Computed values

PBEsol+DMFT at 600 K with a fixed double counting run on Fe4CoPd3Al8 [I4/mmm], double counting: fixed, bands: pbesol, kelvin: 600 finished: minimum of the magnetic-ion character at the VBM and at the CBM (DMFT, 0 if gapless or if the gap is set by a wide band) = 0.00 %
r2SCAN+rVV10 run on In2GeSe2 [P2_1/m] finished: mean atomic volume = 25 Å3/atom
r2SCAN+rVV10 run on LaNdMn2As2Te2 [P2_1/m] finished: shear elastic modulus = 31 GPa, E = 80 GPa
G0W0 from HSE06 with spin-orbit coupling run on SiAs2Te4 [R-3m] finished: signed inversion gap at the G0W0 level (negative when bands are inverted) = 0.00 eV, class margin from G₀W₀ quasiparticle energies = 0.00 eV, lasting inversion energy from one-shot GW = 0.00 eV
PBEsol run on V9InSn2(10-14) surface [P-3c1] finished: workfunction = 4.2 eV
r2SCAN run on V9TlSn2 [P-3c1] finished: E_form = 0.0 eV atom⁻¹
r2SCAN+rVV10 run on Ge2WSe7 [Pc] finished: mass density = 5.15 g/cc, E_compound − E_competing phases = 48 meV per atom, crystal binding energy relative to isolated atoms = 3.86 eV atom⁻¹
r2SCAN+rVV10 run on Hg3Cd2Te5 [P3m1] finished: calculated band gap = 0.0 eV
r2SCAN+U run on cobalt trifluoride [C2/c] finished: maximum local magnetic moment = 3.11 Bohr magnetons, net magnetization = 0.00 T, energy of the lowest non-ferromagnetic order relative to the ferromagnetic state = -130 meV per magnetic atom; vs measured: CoF3 (R-3c): ordered moment = 4.4 μB (for Co, 4.2 K)
PBEsol+DMFT at 600 K with a fixed double counting, paramagnetic run on Ni7Zn [Fm-3m], double counting: fixed, kelvin: 600 finished: DMFT-calculated electronic gap of the paramagnet = 0.0 eV, DFT+DMFT mass enhancement factor = 1.90, linear specific-heat coefficient γ (DMFT, per f.u.) = 94.8 mJ/(mol K²), max. long-lived local moment mz (DMFT, PM phase) = 0.20 Bohr magnetons, maximum instantaneous local moment along a single axis (DMFT) = 1.02 Bohr magnetons
r2SCAN+rVV10 run on Nb5S8 [P312] (remark: the magnetic order is undecided) finished: maximum local magnetic moment = 1.07 Bohr magnetons, net magnetization = 0.02 T, spin polarization ratio at the Fermi energy (absolute value) = 27 %, energy of the lowest non-ferromagnetic order relative to the ferromagnetic state = -6 meV per magnetic atom
r2SCAN run on Er3Co4Ga4 [I-43m] finished: mass density = 8.97 g/cc, E_compound − E_competing phases = 80 meV per atom, N(EF) = 0.64 per eV per atom